First-principles data

Calculations on Fe3 Mn1 [P4/mmm] (biaxially strained by +2% in the (100) plane) with PET-OMat-S (machine-learned potential) yield a mean atomic volume of 11.4 A^3/atom.